DFT results

With r²SCAN, we obtain for a Ga atom (bonded to 5 O; 3.66 Å from the defect) at an O vacancy (charge 0; the missing O was bonded to 3 Ga and 1 Zn; nearest metals Ga at 1.4 Å, Ga at 1.8 Å, Ga at 2.4 Å, Zn at 2.5 Å and Ga at 3.7 Å) in amorphous In-Ga-Zn oxide (In:Ga:Zn = 1:4:1) (remark: such values missed their lab check; a learned potential made the glass) a quadrupole coupling C_Q of ⁷¹Ga of 15.8 MHz and a field-gradient asymmetry η of 0.53.
Calculations on a Ga atom (neighbours O at 1.81, 1.85 and 1.95 Å; H at 1.55 Å; nearest metal Ga at 2.73 Å; 1.55 Å from the defect) at an O vacancy holding one H (charge +1; as H on metal; the missing O was bonded to 3 Ga; nearest metals Ga at 1.6 Å, Ga at 2.0 Å, Ga at 3.0 Å, Ga at 3.1 Å and Zn at 3.3 Å) in Ga-Zn-O in the amorphous phase (Ga:Zn at. ratio 5:1) with r²SCAN (remark: such values missed their lab check; a learned potential made the glass; includes a lasting rearrangement of the glass) yield a quadrupole coupling C_Q of ⁷¹Ga of 31.0 MHz and a field-gradient asymmetry η of 0.83.